Computed values

a-B19Si10.8La8.9O57N4.3 was studied in r2SCAN+rVV10 (remark: a learned potential made the glass), where its density equals 3.491 g/cm³, its Young's modulus equals 65.0 GPa, its mean coordination of the cations equals 4.36, its mean bond length equals 1.914 Å and its formation energy equals -2.85 eV/atom. a-Hf14.9Zr11.5Al8.3O65.3 was studied in r2SCAN+rVV10 (remark: a learned potential made the glass), where its density equals 6.882 g/cm³, its Young's modulus equals 140 GPa, its mean coordination of the cations equals 6.00, its mean bond length equals 2.056 Å and its formation energy equals -3.58 eV/atom. Within r2SCAN with HSE06's shift, amorphous Hf55Mg40La5 oxide (remark: a learned potential made the glass) is found to have a calculated Tauc gap of 5.60 eV and a refractive index at 633 nm of 1.957. a-SiN:H (60 at.% Si, 13 at.% N and 27 at.% H, density 1.966 g/cm³) was studied in r2SCAN with HSE06's shift (remark: a learned potential made the glass; this method failed a lab check: refractive index), where its refractive index at 633 nm equals 3.043.